r²SCAN+rVV10//rev-vdW-DF2 predicts that the step Si₂H₆* + Cl* → SiH₃SiH₂* + HCl* on Mo(110) with a preadsorbed Cl coverage of 5.3 nm⁻² (slab area 1.12 × 10⁻¹⁴ cm² per cell) (remark: not checked against measurements; an adsorbate has partly split; it may split as it lands; the layer rearranges into a higher form than its reference, and a lower one may exist; an adsorbed state may be short-lived) has an energy change of the surface reaction, each species adsorbed on its own of 2.14 eV.
r²SCAN+rVV10//rev-vdW-DF2 gives the decomposition of surface-bound CHC(O)CHCO to surface-bound CC(O)CHCO and hydrogen adatom on Ru(10-11) (remark: not checked against measurements) an energy change of the surface reaction, each species adsorbed on its own of -0.52 eV.